Crystal & Space group & Theory & Shear modulus [GPa] & Young modulus [GPa] \\
\hline
LaYO2 & P4mm & r2SCAN meta-GGA & 26 & 67 \\
LiNiCuZnSb2 & I212121 & r2SCAN+rVV10 & 37 & 98 \\
Cu2AlSi4O11(OH) & P1 & r2SCAN+U+rVV10 & 35 & 86 \\
KLi2Ba2H5Cl2 & I4/mmm & r2SCAN meta-GGA & 20 & 49 \\